First-principles data

isolated slab with 6 metal-atom layers built from bulk P42/nmc HfO2 in the (110) orientation, indices for (a, b, c) = (3.6, 3.6, 5.2) Å, 4 H2O(ads) per 26 Å² on each side / LDA on r2SCAN+rVV10 geometries (remark: not checked against measurements) / energy measured from the monoclinic (P21/c) bulk and a reservoir of free H2O at 0 K -406.2 meV per cation / energy of the parent bulk crystal relative to the bulk monoclinic (P21/c) phase 114.6 meV per cation